{"compound": "amorphous InGaZnO₄ quenched at 270 K/ps", "system": "In atom (bonded to 6 O; 3.04 Å from the defect) at interstitial H (charge -1; as H on metal; nearest metals Ga at 1.6 Å, Zn at 3.0 Å, In at 3.0 Å, Zn at 3.1 Å and Ga at 3.2 Å)", "method": "r2SCAN", "remark": "such values missed their lab check, which had only other elements; a learned potential made the glass; usually not the lowest form at this charge; includes a lasting rearrangement of the glass", "¹¹⁵In quadrupolar coupling constant C_Q [MHz]": 159, "asymmetry parameter of the nuclear quadrupole interaction": 0.42}
{"compound": "the (130) twin boundary in monoclinic HfO2", "method": "HSE06", "remark": "from thin grains and few k-points, so it can be tenths of an eV off; a lower structure may exist", "calculated bandgap [eV]": 5.59, "E_HOMO − E_VBM,bulk [eV]": 0.12, "lowest unoccupied level minus the bulk CBM [eV]": 0.01}
{"compound": "wurtzite gallium nitride", "space_group": "P6₃mc, #186", "system": "nickel replacing gallium", "method": "r2SCAN", "remark": "this charge state isn't settled", "d_min(Ni–N), q = +1 [Å]": 1.90, "magnitude of the Ni displacement from its lattice site for defect charge +1 [Å]": 0.01}
{"compound": "clean, distorted cubic TaN(100) surface", "system": "surface Ta atom (bonded to 5 N, and to C of the adsorbate; 0.6 Å below the adsorbate-free surface's top heavy atom; one of 3 alike) beside intact adsorbed aniline, coverage = 0.65/nm2", "method": "RPBE ΔSCF on r2SCAN+rVV10 geometries", "remark": "its lab check passed, but had no case like this; the thin slab distorts; the surface is metastable, as it has a lower form; the slab is probably too thin, so it may be 0.4 eV off; its calibration, in a metal, may not carry over", "Ta 4f7/2 BE (vs. EF, one-point calibration to experiment) [eV]": 23.73}
{"compound": "transition state of the gas-phase reaction MoOF4 + SiH(OSiH3)3 → MoO(Si(OSiH3)3)F3 + HF", "system": "singlet path; second reactant: a molecular model of a hydride; surface modeled: silica", "method": "ωB97X-D3(BJ)", "remark": "another of the model's groups binds in the highest saddle, which may lie too low", "magnitude of the imaginary vibrational frequency [cm-1]": 1029, "Mo···H separation in the additional bonding contact between the reactants [Å]": 1.91, "Mayer bond order of the additional Mo–H bond between the two reactants": 0.28, "Mo···O separation in the additional bonding contact between the reactants [Å]": 2.32, "Mayer bond order of the additional Mo–O bond between the two reactants": 0.25, "Hirshfeld group charge Q of the atoms originating from the first reactant [e]": -0.24}
{"compound": "aqueous conversion of [BiCl(OH)(H2O)4]⁺ (pentagonal pyramidal, singlet) to [BiCl(OH)(H2O)2]⁺ (seesaw, singlet)", "system": "equation balanced using liquid H2O", "method": "r2SCAN-D4/SMD//B3LYP-D4 with no outer waters", "remark": "not checked against measurements", "standard Gibbs energy difference (products − reactants) at 25 °C [kJ/mol]": -0.6}
{"compound": "niobium (Nb)", "space_group": "Im3̄m, #229", "system": "free-standing 0.5 nm thick (100) film, 3 monolayers", "method": "RPBE on rescaled r2SCAN geometries", "remark": "this method missed its lab check on elements' work functions", "work function Φ [eV]": 3.49}
{"compound": "(100)-oriented silicon with 13.5 × 10¹⁴ fluorine atoms/cm² added to its bare p(2×2) asymmetric-dimer surface", "system": "one impact of a neutral 25 eV Ar atom, incident along the normal, aimed at a point 0.1 Å from the highest Si atom, on a line that passes 1.30 Å from F 0.8 Å above the top and 1.50 Å from F 0.6 Å above the top, slab at 0 K", "method": "RPBE on r2SCAN geometries", "remark": "not checked against measurements; one trajectory, not a mean", "E(relaxed slab) + E(departed species at rest) − E(initial slab) − E(free projectile) [eV]": 1.14}
{"compound": "carbon (C)", "space_group": "Fd3̄m, #227", "system": "chlorine diffusing interstitially, path: the lowest for long-range travel, charge +1", "method": "r2SCAN", "activation energy for migration [eV]": 0.68}
{"compound": "anatase titanium dioxide", "space_group": "I4₁/amd, #141", "system": "germanium replacing titanium, most stable geometry for each charge state", "method": "DD-r2SCAN", "remark": "not checked against measurements", "relaxation volume in charge state 0 [Å^3]": -2.7, "strain derivative of the formation energy in charge state 0 under tensile biaxial strain in the (001) plane [meV/%]": 45, "strain derivative of the defect formation energy under uniaxial tension along [100], charge state 0 [meV/%]": 18}
{"compound": "the transition state in the aqueous cleavage of the Ga-N bond of Ga(OH)2(H2O)-NHGa(OH)2(H2O) (a cluster model of GaN) by OH⁻", "system": "3 further explicit waters, etchant at 1 mol/L, hydrolysis; at this point: Ga-N breaks", "method": "ωB97M-V/SMD//B3LYP-D4", "Wiberg index of the scissile Ga–N bond to the leaving group": 0.14, "intrinsic atomic orbital partial charge on the central gallium atom [e]": 1.30, "IAO charge on the leaving N [e]": -0.98}
{"compound": "indium gallium oxide (amorphous, 1 In per 5 Ga)", "system": "Ga atom (neighbours O at 1.85, 1.85, 1.88 and 1.90 Å; nearest metal Ga at 3.00 Å; 2.34 Å from the defect) at an O vacancy holding one H (charge 0; as H on metal; the missing O was bonded to 1 In and 3 Ga; nearest metals Ga at 1.9 Å, Ga at 2.1 Å, In at 2.3 Å, Ga at 2.3 Å and In at 3.5 Å)", "method": "LAK on r2SCAN geometries", "remark": "not checked against measurements; a learned potential made the glass; it may ionize in a larger cell; the isotropic part lacks core polarization; this form is never the stable one in HSE06", "isotropic component of the ⁶⁹Ga hyperfine coupling tensor [MHz]": 64.3, "⁶⁹Ga principal HFCC (smallest in magnitude) [MHz]": 59.1, "principal ⁶⁹Ga HFCC (middle in magnitude) [MHz]": 59.5, "principal ⁶⁹Ga hyperfine coupling constant of largest magnitude [MHz]": 74.3}